First-principles data

CaCu5-type YCu5, at the lattice parameters of CaCu5 | DFT-PBEsol | N(E) within ~0.2 eV of E_F 0.574 states/eV per atom
Ge2BiSbTe5 (R3m), +0.8% equibiaxial strain in (0001) | rev-vdW-DF2 | strain energy 0.737 meV/atom | average in-plane stress (tensile positive) 0.541 GPa
yttrium(III) selenide (R-3m), at the lattice parameters of La2Se3 | DFT (LDA) | calculated direct gap E_g,dir 1.663 eV
lithium niobate (Pna2_1) | DFT-PBEsol | unit-cell parameter a 5.380 Å | cell length b 5.138 Å | c-axis lattice parameter 7.604 Å | ρ_calc 4.671 g/cm³ | ⟨d_NN⟩ 1.914 Å | shortest Li–neighbor distance in the first coordination shell 1.984 Å; vs experiment: LiNbO3 (R3c): density = 4.64 g/cm³ (298 K)